Computed values

DFT (r2SCAN) run on FeRh6Ga5 (space group #65) (remark: metallic, and in good metals electrons carry most of the heat) finished: Pugh's ratio B/G = 2.57, longitudinal wave velocity = 5.57 km s⁻¹, v_t = 2.82 km s⁻¹, Debye sound velocity v_D = 3.16 km s⁻¹, Debye temperature = 396 K, minimum lattice thermal conductivity = 1.1 W/m·K
DFT (r2SCAN) run on TaNi2Pt8 (space group C2/m) finished: E_form = -0.33 eV/atom